At the PET-OMat-S (machine-learned potential) level, a phosphorus dopant on a carbon site (next to 3 Si and 1 Ta) in hexagonal TaSiC2 (space group P6_3mc) (substituted fraction x = 1/16) shows a substitution energy of 0.00 eV.

At the PBE level, the monoclinic Hf2Zr4C3N3(100) surface (space group C2/m) (thickness t = 14.7 Å) shows a work function of 3.19 eV.

At the PBE level, the orthorhombic Nb2AsP(010) surface (space group Imm2) (thickness t = 8.5 Å) shows a calculated band gap of 0.00 eV.

According to PBE, P substituting for Se in a sheet of WSe2 (1 in 24) (remark: doubtful: it includes the strain energy of another functional's geometry) has a substitution energy of 1.22 eV.